{"formula": "CmVO4", "sg": "I41/amd", "xc": "r2SCAN+U", "remark": "without scattering by spins", "lattice thermal conductivity along a at 600 K by the Boltzmann equation in r2SCAN+U [W/(m K)]": 3.53, "lattice thermal conductivity along b at 600 K by the Boltzmann equation in r2SCAN+U [W/(m K)]": 3.53, "lattice thermal conductivity along c at 600 K by the Boltzmann equation in r2SCAN+U [W/(m K)]": 4.24, "lattice thermal conductivity in its best direction at 600 K by the Boltzmann equation in r2SCAN+U [W/(m K)]": 4.24, "mean lattice thermal conductivity with one isotope of each element at 600 K by the Boltzmann equation in r2SCAN+U [W/(m K)]": 3.77}